Simulation summary

GeRu4Si3 in R3, #146
functional: PET-OMat-S (machine-learned potential)
ΔEf: -0.51 eV per atom

CInNb2 in R3m, #160
functional: r²SCAN
ΔEf: -0.55 eV per atom

F6K2MgZn in Fm-3m, #225
functional: SevenNet-l3i5 (machine-learned potential)
ΔEf: -2.97 eV per atom

Cd3MgSe3Te in P3m1, #156
functional: GGA-PBEsol
ΔEf: -0.67 eV per atom

MnNi in R-3m, #166
functional: r²SCAN
ΔEf: 0.09 eV per atom

TiRuAl2 in F-43m
functional: LDA
remark: doubtful: it includes the strain energy of another functional's geometry
ΔEf: -0.60 eV per atom

AgPt2Ti in I4/mmm, #139
functional: GGA-PBEsol
ΔEf: -0.64 eV per atom

Hg2S4Si in I-42m, #121
functional: r2SCAN+SOC
ΔEf: -0.49 eV per atom

AlInY2 in Amm2, #38
functional: r2SCAN+rVV10
remark: doubtful: it includes the strain energy of another functional's geometry
ΔEf: -0.55 eV per atom

BIn2LaPt2 in P4/mmm, #123
functional: GGA-PBEsol
ΔEf: -0.48 eV per atom

HfSe6SnTa in P3m1, #156
functional: r2SCAN+D3(BJ)
ΔEf: -0.93 eV per atom

Nb3Rh in Fm-3m, #225
functional: RPA@r2SCAN
ΔEf: -0.24 eV per atom

TiPdS2 in P-6m2
functional: r²SCAN
ΔEf: -1.04 eV per atom

InLiTe2 in R-3m, #166
functional: rSCAN
remark: doubtful: it includes the strain energy of another functional's geometry
ΔEf: -0.65 eV per atom

Mg2LaAg2 in I4/mmm
functional: r²SCAN
ΔEf: -0.24 eV per atom

SnTe5Zn4 in I4/mmm, #139
functional: GGA-PBEsol
ΔEf: -0.16 eV per atom

MgAl2Te4 in P4/nbm
functional: optPBE-vdW
ΔEf: -0.47 eV per atom

O8V2Zn3 in P-1, #2
functional: OFR2
remark: doubtful: it includes the strain energy of another functional's geometry
ΔEf: -2.00 eV per atom

YPt2Ag in I4/mmm
functional: HSE
remark: doubtful: it includes the strain energy of another functional's geometry
ΔEf: -0.89 eV per atom

ORb2 in P42/mnm, #136
functional: LDA
ΔEf: -1.24 eV per atom
experiment: ORb2 (Fm-3m): formation enthalpy -1.14 eV/atom (marked doubtful in source)

RuZr3 in Immm, #71
functional: r2SCAN+SOC
ΔEf: -0.33 eV per atom

BiCa2Cd2K4Sb3 in Fmm2, #42
functional: HSE
ΔEf: -0.71 eV per atom

KO2Sc in R3m, #160
functional: GGA-PBEsol
ΔEf: -2.83 eV per atom

Li3AlGa2O6 in C2/m
functional: MACE-MPA-0 (machine-learned potential)
ΔEf: -2.35 eV per atom